Simulation summary

| formula | symmetry | case | method | remark | Fermi contact hyperfine constant of ⁷⁵As [MHz] | ⁷⁵As anisotropic HFCC (A∥ − A_iso)/2 [MHz] |
|---|---|---|---|---|---|---|
| zinc-blende GaAs | F-43m | Ga on As's site next to a vacancy of As, charge +2, spin 1/2, about Cs symmetry, nucleus: As with 4 Ga at 2.39 to 2.47 Å, 3.98 Å from the atom with the most spin, mean of 2 alike | DD-PBE0 on HSE06 geometries | probably depends on the cell's size; the isotropic part lacks core polarization | 5.78 | 5.87 |